Simulation summary

Crystal	Space group	Theory	Elastic constant (C11) [GPa]	Elastic constant (C12) [GPa]	Elastic constant (C13) [GPa]	Elastic constant (C22) [GPa]	Elastic constant (C23) [GPa]	Elastic constant (C33) [GPa]
orthorhombic Sr4InGe3	Pmm2	r2SCAN	79.2	23.5	17.7	77.8	19.0	73.9